{"formula": "AlH2Br adsorbed on the W(110) surface", "xc": "rev-vdW-DF2", "remark": "some starts fell apart, so it may be short-lived", "shortest bond from adsorbate Al to surface W [Å]": 2.65, "shortest bond from adsorbate H to surface W [Å]": 1.82, "Al-Br bond length within the adsorbate [Å]": 2.26, "Al-H bond length within the adsorbate [Å]": 1.83}